{"formula": "Ca2Pt4Ga3Al", "sg": "P-4m2", "case": "neutral Pt vacancy (site 2 of 3), vs. pure elements, 30 atoms/cell", "xc": "r²SCAN", "E_form [eV]": 2.1}
{"formula": "hexagonal perovskite Ba5Ta4O15", "case": "H at the O position (site 3 of 3), 1-in-15 replacement", "xc": "r²SCAN", "lattice parameter a [Å]": 5.827, "cell length c [Å]": 11.84, "relative change in volume per atom [%]": 0.349}